First-principles data

[r2SCAN] CaCu5-type Pt₅Sr, neutral Ar at an interstitial site, 36-atom cell: density of states N(E) averaged over approximately EF ± 0.4 eV = 0.630 states/eV per atom
[r2SCAN] Ba₃NiO₄ (space group R3̄c), Se at the Ni position, 1 in 4: a = 7.883 angstrom, lattice parameter c = 16.63 angstrom, mean dopant–neighbour distance over the 3 closest atoms = 1.992 angstrom, relative change in volume per atom = 1.162 %